the gas-phase ion-pair formation e⁻ + GeCl3(NMe2) → GeCl3⁻ + NMe2⁺ (rearranged) + e⁻ / CCSD(T)//ωB97X-D3(BJ) (remark: not checked against measurements) / minimum energy thermochemically required for the reaction at 0 K: 5.14 eV
GaP:Cd (F-43m, [Cd] = 1.5×10²¹ cm⁻³, 6.25% of the Ga sublattice), periodic neutral impurities, r2SCAN lattice of the undoped host, spin-orbit coupling neglected / DFT-r2SCAN (remark: not checked against measurements) / Fermi level penetration into the valence band (rigid bands of the pure host, same hole density): 0.335 eV / DOS at the Fermi level in the rigid-band approximation (undoped host, same hole density): 7.3e+21 per eV per cm³
aminated monoclinic HfO2(001) with surface densities of 3.8 bridging NH2/nm² and 3.8 bridging OH/nm², band of the N-H stretch of weakly hydrogen-bonded NH bonded to two Hf and Si (one mode per cell) at the reacting site after the step N-H* + SiMe3(NMe2) → N-SiMe3* + HNMe2, 1.1 nm² supercell / rev-vdW-DF2 (remark: such values missed their lab check in r2SCAN+rVV10; the product may have lower forms) / harmonic wavenumber: 3288 cm⁻¹
Sb replacing Si at the bilayer graphene/C54 TiSi2(001) coincidence interface, substituting for Si 2.0 Å from the interface plane, one solute atom per 0.59 nm², matched at 1:4 surface cells, rotated by 0.1°, graphene strained by -2.8% and -3.4%, with a the shortest axis and c the longest / r2SCAN+rVV10 (remark: not checked against measurements; an idealized interface, with no sites tried inside the graphene) / impurity segregation energy with respect to a substitutional lattice site in bulk TiSi2 (negative if bound): -0.84 eV